First-principles data

Σ5 (110)/(7-10)[001] asymmetric tilt grain boundary in bcc Mo
functional: r2SCAN
minimum Mo-Mo internuclear distance: 2.50 Å